Computed values

Formula & Case & Functional & Remark & Result \\
\hline
gaseous SnF2Br & name: bromodifluorotin & G0W0@ωB97X-D3(BJ)//ωB97X-D3(BJ) & not checked against measurements & binding energy of occupied level 7 (counted from the highest, with levels of like energy grouped) 15.0 eV; binding energy of occupied level 8 (counted from the highest, with levels of like energy grouped) 15.0 eV; binding energy of occupied level 9 (counted from the highest, with levels of like energy grouped) 15.2 eV; binding energy of occupied level 10 (counted from the highest, with levels of like energy grouped) 15.3 eV; binding energy of occupied level 11 (counted from the highest, with levels of like energy grouped) 15.8 eV; binding energy of occupied level 12 (counted from the highest, with levels of like energy grouped) 17.5 eV \\
a bilayer of SnSSe (S-Sn-Se from the bottom) on SnSSe (Se-Sn-S from the bottom) in AcB CaB stacking & sites lettered from the bottom, anions in capitals & HSE06-D3(BJ) on r2SCAN+rVV10 geometries & not checked against measurements & electrostatic potential step (vacuum above minus below) -13.2 mV \\